1. Li2SrGeS4 (I-42m), (001) in-plane biaxial strain of -0.8%: PET-MAD-S 1.6 (machine-learned potential) energy difference ΔE with respect to the unstrained lattice 0.690 meV/atom, average of the two in-plane principal stresses (tension taken as positive) -0.661 GPa
2. W2MoO9 (Cmmm), (010) in-plane biaxial strain of +2%: PBEsol (remark: doubtful) energy difference ΔE with respect to the unstrained lattice 16.88 meV/atom
3. BaPbTiSnO6 (F-43m), +1.2% uniaxial strain along [001]: PET-OMAD-S (machine-learned potential) energy difference ΔE with respect to the unstrained lattice 1.276 meV/atom, axial stress under uniaxial loading (tensile positive) 2.579 GPa
4. NbW (I4_1/amd), (110) in-plane biaxial strain of -3%: SevenNet-l3i5 (machine-learned potential) energy difference ΔE with respect to the unstrained lattice 28.33 meV/atom, average of the two in-plane principal stresses (tension taken as positive) -9.537 GPa
5. Mg2LaNi9 (R-3m), (0001) in-plane biaxial strain of -0.5%: PET-OMat-S (machine-learned potential) energy difference ΔE with respect to the unstrained lattice 0.506 meV/atom, average of the two in-plane principal stresses (tension taken as positive) -1.199 GPa
6. In4GaAs2Sb3 (R3m), (001) in-plane biaxial strain of +2%: PBE energy difference ΔE with respect to the unstrained lattice 6.248 meV/atom, average of the two in-plane principal stresses (tension taken as positive) 1.503 GPa
7. BaLaGaO4 (I4mm), uniaxial strain ε = +1.5% along [001]: MACE-MPA-0+D3(BJ) (machine-learned potential) energy difference ΔE with respect to the unstrained lattice 1.177 meV/atom, axial stress under uniaxial loading (tensile positive) 1.400 GPa
8. GeSi2N4 (Pm), strained +1.12% in shear between [001] and [010]: GFN1-xTB (tight binding) energy difference ΔE with respect to the unstrained lattice 0.289 meV/atom, shearing stress 0.705 GPa
9. MoSeTe, freestanding sheet, +2.4% in-plane biaxial strain: LDA energy difference ΔE with respect to the unstrained lattice 14.82 meV/atom, average in-plane stress σ2D (+ tensile, − compressive) 2.838 N/m
10. WSSe (P-3m1), under biaxial strain of +2.4% in the (0001) plane, other dimensions fixed: PBE+D3(BJ) energy difference ΔE with respect to the unstrained lattice 16.83 meV/atom, average of the two in-plane principal stresses (tension taken as positive) 5.867 GPa
11. VRh3 (Pm-3m), uniaxial strain ε = +1.6% along [001]: MACE-MPA-0 (machine-learned potential) energy difference ΔE with respect to the unstrained lattice 3.311 meV/atom, axial stress under uniaxial loading (tensile positive) 4.791 GPa
12. CaF2-type CoSi2, uniaxial strain ε = -3% along [111]: r2SCAN (remark: doubtful) energy difference ΔE with respect to the unstrained lattice 10.05 meV/atom
13. Nb2O5 (Cmmm), uniaxial strain ε = +1.6% along [100]: r2SCAN (remark: doubtful: it includes the strain energy of another functional's geometry) energy difference ΔE with respect to the unstrained lattice -1.087 meV/atom
14. bulk Janus 3R-MoSSe, (0001) in-plane biaxial strain of -3%: optB88-vdW energy difference ΔE with respect to the unstrained lattice 27.15 meV/atom, average of the two in-plane principal stresses (tension taken as positive) -7.614 GPa
15. PbSnO3 (Amm2), uniaxial strain ε = -1% along [001]: MACE-MPA-0 (machine-learned potential) energy difference ΔE with respect to the unstrained lattice 0.666 meV/atom, axial stress under uniaxial loading (tensile positive) -1.494 GPa
16. CoNiSi4 (R-3m), +0.5% uniaxial strain along [1-100]: GFN1-xTB (tight binding) energy difference ΔE with respect to the unstrained lattice -0.194 meV/atom, axial stress under uniaxial loading (tensile positive) -0.060 GPa
17. Zn4SSe2Te (Pmm2), uniaxial strain ε = -2% along [100]: vdW-DF-cx energy difference ΔE with respect to the unstrained lattice 2.071 meV/atom, axial stress under uniaxial loading (tensile positive) -1.442 GPa
18. InAlSb2 (P-4m2), (001) in-plane biaxial strain of +1.5%: PET-OMat-S (machine-learned potential) energy difference ΔE with respect to the unstrained lattice 2.782 meV/atom, average of the two in-plane principal stresses (tension taken as positive) 0.885 GPa
19. W2S3Se, freestanding sheet, uniaxial strain of +1% in the sheet plane, transverse to the shortest primitive vector: CHGNet 0.3.0+D3(BJ) (machine-learned potential) energy difference ΔE with respect to the unstrained lattice 0.724 meV/atom, in-plane uniaxial stress (+ tensile, − compressive) 0.759 N/m
20. TiO2 (P3221), +1.6% biaxial strain in the (0001) plane: PBEsol energy difference ΔE with respect to the unstrained lattice 1.935 meV/atom, average of the two in-plane principal stresses (tension taken as positive) 1.098 GPa
21. Sb2Se3, freestanding sheet, -1% in-plane biaxial strain: PBE energy difference ΔE with respect to the unstrained lattice 0.813 meV/atom, average in-plane stress σ2D (+ tensile, − compressive) -0.282 N/m
22. MgZn2O3 (P3m1), (0001) in-plane biaxial strain of -0.75%: rigid-ion Morse (force field) energy difference ΔE with respect to the unstrained lattice 0.725 meV/atom, average of the two in-plane principal stresses (tension taken as positive) -1.326 GPa
23. GeSi3O8 (C2), +3% biaxial strain in the (001) plane: rigid-ion Morse (force field) energy difference ΔE with respect to the unstrained lattice 2.345 meV/atom, average of the two in-plane principal stresses (tension taken as positive) 0.593 GPa
24. Hf4TaC5 (R-3m), under biaxial strain of +2% in the (10-10) plane, other dimensions fixed: PET-OMAD-S (machine-learned potential) energy difference ΔE with respect to the unstrained lattice 16.76 meV/atom, average of the two in-plane principal stresses (tension taken as positive) 10.94 GPa